Benchmark for Tl2SiS3 (P-1)

Band gap: calculated: PBE 2.26 eV; G0W0 with spin-orbit coupling 3.00 eV; DD-RSH-CAM 2.86 eV; optB86b-vdW 1.89 eV; HSE06 2.64 eV; rev-vdW-DF2 1.89 eV; r2SCAN+rVV10 2.24 eV; r2SCAN 2.43 eV | expt.: 2.6 eV
Density: calculated: r2SCAN 5.42 g/cm³; r2SCAN+rVV10 5.71 g/cm³; PBE 5.05 g/cm³; optB86b-vdW 5.65 g/cm³; rev-vdW-DF2 5.6 g/cm³ | expt.: 5.62 g/cm³ (triclinic, experimental density); 5.57 g/cm³ (triclinic, calculated from lattice parameters, X-ray)